First-principles data

With r2SCAN+U, we obtain for Ag2CoCrO4 (space group P-3m1) a density of 7.11 g/cm³ and a decomposition energy (negative if stable) of 9 meV/atom. With DD-r2SCANH, we obtain for Al1 Li1 O10 Si4 (space group P2, No. 3) a calculated E<sub>gap</sub> of 10.05 eV.